DFT results

HISS gives BaLa2SnO6 [P21/c] a theoretical smallest direct gap of 6.174 eV.